Calculated properties

With r2SCAN+rVV10, we obtain for a zero-bias junction of w-GaN(0001) with O-terminated IrO2(101) on both sides (8 cation planes thick, rutile IrO2 strained to fit the film, single domain, at the interface that the polarization points toward) (remark: not checked against measurements; the electrode is strained by up to 5.6%; an interface reacted) an areal density of contacts from the film's Ga to the electrode's O of 7.1 per nm², a shortest length of contacts from the film's Ga to the electrode's O of 1.91 Å, a mean length of contacts from the film's Ga to the electrode's O of 1.99 Å, an areal density of contacts from the film's Ga to the electrode's Ir of 8.6 per nm², a shortest length of contacts from the film's Ga to the electrode's Ir of 2.48 Å and a mean length of contacts from the film's Ga to the electrode's Ir of 2.73 Å.